First-principles data

Within HSE12, Mg$_5$IrPd$_4$ in P4/mmm, #123 is found to have a N(E) within ~0.4 eV of E$_F$ of 0.210 states/eV per atom.

The v$_{As}^{×}$ defect in Pd$_4$Cu$_3$As in I4/mmm, #139 (32-atom supercell, referenced to the pure elements) was studied in SevenNet-l3i5 (machine-learned potential), where its E$_f$ equals 1.56 eV.